First-principles data

| compound | symmetry | case | functional | remark | result |
|---|---|---|---|---|---|
| polar orthorhombic (Pca21) Hf0.5Zr0.5O2 with Y on 12.5% of the cation sites, Ge on 6.25% of the cation sites and compensating vacancies on 3.12% of the O sites | - | stress-free, one quasi-random Hf13Zr13Y4Ge2O62 cell | r²SCAN | - | mean static relative permittivity at constant strain 25.0; static dielectric constant along the long a axis at fixed strain 20.5; low-frequency dielectric constant along [010], clamped cell 25.2; clamped static relative permittivity along the polar axis c 29.3 |
| isolated neutral P–Os atom pair | - | lowest electronic state found, head-on collision, by centre-of-mass energy | scalar-relativistic r2SCAN | not checked against measurements; lacks spin-orbit coupling, which matters here | r<sub>min</sub>(E = 1 eV) 1.616 angstrom; r<sub>min</sub>(E = 3 eV) 1.566 angstrom; r<sub>min</sub>(E = 10 eV) 1.452 angstrom; r<sub>min</sub>(E = 30 eV) 1.280 angstrom; r<sub>min</sub>(E = 100 eV) 1.037 angstrom; r<sub>min</sub>(E = 300 eV) 0.811 angstrom |
| α-aluminum(III) oxide | R-3c | Ge dopant on an Al site adjacent to H at an interstitial site (Ge<sub>Al</sub>–H<sub>i</sub>), in its lowest form at each charge | HSE | the supercell may bias an open shell's anisotropy; not checked against measurements | thermodynamic transition level ε(-1/-2) relative to the valence band maximum at a hydrostatic volumetric strain of -1.5% 6.208 eV; thermodynamic transition level ε(-1/-2) relative to the valence band maximum at a hydrostatic volumetric strain of +1.5% 5.903 eV; defect level E(-1/-2) − E<sub>v</sub>, (001) biaxial strain of -2% 6.268 eV; defect level E(-1/-2) − E<sub>v</sub>, (001) biaxial strain of +2% 5.600 eV; thermodynamic transition level ε(-1/-2) relative to the valence band maximum, uniaxial stress along [100] giving -1% strain 6.090 eV; thermodynamic transition level ε(-1/-2) relative to the valence band maximum, uniaxial stress along [100] giving +1% strain 5.973 eV |
| CHCHCHCCH on Cu(111) | - | - | RPBE//rev-vdW-DF2 | the same calculation in rev-vdW-DF2 missed its lab check | E<sub>f</sub> (vs. CH<sub>4</sub>(g), H<sub>2</sub>(g)) 8.98 eV |